TlTbTe2 (R-3m) / r²SCAN+rVV10 (remark: 4f levels left out) / computed least direct gap 1.57 eV / computed band gap with spin-orbit coupling 0.60 eV / computed least direct gap with spin-orbit coupling 1.38 eV
K2UI4Br2 (C2/m) / HSE / computed least direct gap 2.73 eV